Ag1 In1 in P-6m2, (11-20) face, 9.5 Å thick film by DFT (LDA) → surface energy per unit area 0.72 J m-2
alpha-LiSiNO, (100) face, 5.2 Å thick film by DFT (PBE) → surface energy per unit area 1.30 J m-2
ordered In0.5Ga0.5Sb in Pmn2_1, (100) face, 6.7 Å thick film by DFT (r2SCAN) → surface energy per unit area 0.50 J m-2
rock-salt EuO, (001) face, 5.1 Å thick film by PET-OMat-S (machine-learned potential) → surface energy per unit area 0.27 J m-2
zinc-blende CdSe in F-43m, (110) face, 4.4 Å thick film by DFT (PBE) → surface energy per unit area 0.22 J m-2
ordered Ta0.5Nb0.5Sb in Imm2, (010) face, 9.3 Å thick film by DFT (PBE) (remark: doubtful: it includes the strain energy of another functional's geometry) → surface energy per unit area 1.69 J m-2
Cu5 Ni1 in C2/m, (010) face, 15.1 Å thick film by PW91 (remark: doubtful: it includes the strain energy of another functional's geometry) → surface energy per unit area 1.58 J m-2
NaCl-type CaSe, (110) face, 6.2 Å thick film by DFT (LDA) → surface energy per unit area 1.08 J m-2
As1 Co1 Cu1 Ga1 in Pmn2_1, (010) face, 5.8 Å thick film by DFT (PBE) → surface energy per unit area 1.45 J m-2
ordered MgS0.5Se0.5 in R-3m, (11-20) face, 3.8 Å thick film by RPBE → surface energy per unit area 0.48 J m-2
Au1 Pd1 in P2/m, (001) face, 18.4 Å thick film by SevenNet-0 (machine-learned potential) → surface energy per unit area 1.02 J m-2
Ti1 W1 in P2_1/m, (001) face, 5.1 Å thick film by DFT (PBE) (remark: doubtful: it includes the strain energy of another functional's geometry) → surface energy per unit area 2.62 J m-2
S1 Sb2 Se1 Te1 in P2_1/m, (010) face, 4.1 Å thick film by DFT (PBEsol) → surface energy per unit area 0.20 J m-2
Si2 Sr1 in R-3m, (11-20) face, 7.8 Å thick film by PET-MAD-S 1.6 (machine-learned potential) → surface energy per unit area 0.99 J m-2
Au2 Cu1 in C2/c, (001) face, 9.1 Å thick film by DFT (PBEsol) → surface energy per unit area 1.09 J m-2
C2 Si1 W1 in P3m1, (11-20) face, 7.7 Å thick film by PET-OMat-S (machine-learned potential) → surface energy per unit area 2.02 J m-2
ordered NiGe0.5Si0.5 in Pmc2_1, (010) face, 16.9 Å thick film by DFT (PBEsol) → surface energy per unit area 2.25 J m-2
Hg2MgSTe2 in Imm2, (100) surface, 8.9 Å film by DFT (PBE) (remark: doubtful: it includes the strain energy of another functional's geometry) → surface energy per unit area 0.19 J m-2
Al2 Co1 Ir1 in Fm-3m, (110) face, 4.1 Å thick film by MACE-MPA-0 (machine-learned potential) → surface energy per unit area 2.05 J m-2
wurtzite InN in P63mc, (10-10) surface, 6.2 Å film by PET-OMat-S (machine-learned potential) → surface energy per unit area 1.11 J m-2
Al2 C1 S1 in P3m1, (11-20) face, 3.4 Å thick film by DFT (PBE) (remark: doubtful: it includes the strain energy of another functional's geometry) → surface energy per unit area 0.92 J m-2
chalcopyrite CuGaSe2, (110) face, 7.9 Å thick film by PBE+U (remark: doubtful: it includes the strain energy of another functional's geometry) → surface energy per unit area 0.32 J m-2
C54 TiGe2 in Fddd, (100) surface, 6.2 Å film by DFT (r2SCAN) → surface energy per unit area 1.64 J m-2
WC-type NbN, (11-20) face, 5.8 Å thick film by DFT (r2SCAN) → surface energy per unit area 3.13 J m-2